[r²SCAN] MgLaCuAs2 [P3m1, trigonal]: atomic volume = 22.3 A^3/atom
[HSE06] Ti2Al3, thin (100)-oriented layer, ~8 Å slab cut parallel to {110} of the cubic parent structure, with Si occupying the outermost Al sites: calculated energy band gap = 0.00 eV
[MS0] Mg3RhPd2Ga3 [P-62m, hexagonal], neutral Rh-on-Mg antisite, cell size N_atoms = 27 (remark: doubtful: the cells may differ in a second way, such as a distortion that only some of them made, so their differences needn't come from the stated change): density of states within about 0.4 eV of the Fermi energy = 0.341 states/eV per atom
[PBEsol] KLiZnTe2(100) [C2/m, monoclinic], 6.0-Å-thick slab: E_vac − E_VBM = 3.80 eV
[PET-MAD-S 1.6 (machine-learned potential)] ScIn3Cr2O12 [Amm2, orthorhombic]: atomic volume = 12.1 A^3/atom
[LDA] Sc4SnBiN2 [P-6m2, hexagonal]: density of states within about 0.4 eV of the Fermi energy = 0.446 states/eV per atom
[HSE06] In3PAsSb [Pm, monoclinic], S substitutional on As (site 1 of 2), 1 of 4 replaced: calculated energy of the lowest unoccupied state relative to the highest occupied state = 0.000 eV
[HISS] KSnF3(10-11) [R-3, rhombohedral], 21.4-Å-thick slab: E_vac − E_CBM = 0.99 eV
[r²SCAN] ZrCrGe(10-10) [P-62m, hexagonal], 11.7-Å-thick slab (remark: doubtful): work function = 3.77 eV
[LDA] YB(100) [Cmcm, orthorhombic], 3.5-Å-thick slab (remark: doubtful): density of states within about 0.2 eV of the Fermi energy = 0.702 states/eV per atom
[MACE-MPA-0 (machine-learned potential)] Mn3Pd7 [C2/m, monoclinic] (remark: not the ground state): E_f = -0.26 eV atom⁻¹
[PET-OMat-S (machine-learned potential)] RuAl12 [Im-3, cubic]: E_f = -0.17 eV atom⁻¹
[r²SCAN] Au7Ag5(010) [C2/m, monoclinic], 13.0-Å-thick slab: surface energy γ = 1.09 J/m2
[PBEsol] MnFe2Al3 [P4/mmm]: C13 = 138.2 GPa, C33 = 246.0 GPa, C44 = 143.7 GPa, maximum site-projected spin moment = 2.174 μ_B, Voigt-Reuss-Hill Poisson ratio ν_VRH = 0.261, speed of sound (longitudinal, polycrystalline) = 7.301 km s⁻¹
[HSE06] Mo3Si4 [I4/mmm, tetragonal], neutral Si-on-Mo antisite (14-fold site), cell size N_atoms = 35: density of states within about 0.4 eV of the Fermi energy = 0.200 states/eV per atom
[r²SCAN] La5Y3S8 [R-3m, rhombohedral], P substitutional on S (next to 3 La and 3 Y), with 6.25% phosphorus: calculated energy of the lowest unoccupied state relative to the highest occupied state = 0.000 eV
[LDA (VWN)] SnAt2 [P63mc, hexagonal]: calculated smallest valence-to-conduction band gap at the same k-point = 0.927 eV
[HSE06] MnZnF4 [Pnc2, orthorhombic], neutral interstitial Mn, cell size N_atoms = 24 (remark: not the ground state): maximum host-atom displacement Δr_max = 1.454 Å
[rVV10] InGeTe3 [P-31m, trigonal] (remark: without LO-TO splitting): ω_max(Γ) = 260 cm-1
[vdW-DF3-opt1] Ti3MoCu2 [P4/mmm, tetragonal]: density of states within about 0.2 eV of the Fermi energy = 1.207 states/eV per atom
[r²SCAN] CoCu(11-20) [R-3m, rhombohedral], 6.2-Å-thick slab: surface energy γ = 2.18 J/m2
[PBEsol] InAlPSb [Cc]: B_0 = 61 GPa
[PET-MAD-S 1.6 (machine-learned potential)] chalcopyrite CdSnSb2: E_f = -0.09 eV atom⁻¹
[mBEEF] KHS(11-20) [R3m, rhombohedral], 9.8-Å-thick slab: E_vac − E_VBM = 5.27 eV